{"compound": "a single Bi adatom on monolayer MoSe2", "system": "unreacted with the surface", "method": "HSE06+D3(BJ)//r2SCAN+rVV10", "remark": "the same calculation in r2SCAN+rVV10 missed its lab check", "−E_ads, relative to the free atom (positive for stable adsorption) [eV]": 0.59}
{"compound": "single Mn adatom on β-Si3N4(10-10) with 4.5 NH2 and 4.5 NH per nm²", "system": "adsorption only, no surface reaction", "method": "rev-vdW-DF2", "remark": "the same calculation in r2SCAN+rVV10 missed its lab check", "−E_ads, relative to the free atom (positive for stable adsorption) [eV]": 0.61}
{"compound": "Mn/W2N(001) (single adatom, clean surface, tetragonal β-Mo2N structure type)", "system": "with any surface reaction taken into account", "method": "RPBE", "remark": "the same calculation in r2SCAN+rVV10 missed its lab check; it reacts with the surface, and a lower structure may well be missing; the surface is metastable, as it has a lower form", "−E_ads, relative to the free atom (positive for stable adsorption) [eV]": 3.41}
{"compound": "single Co adatom on Mo(110)-(2×1)-O with 0.5 ML of O in threefold hollow sites", "system": "with any surface reaction taken into account", "method": "RPBE", "remark": "the same calculation in r2SCAN+rVV10 missed its lab check; it reacts with the surface, and a lower structure may well be missing", "−E_ads, relative to the free atom (positive for stable adsorption) [eV]": 2.84}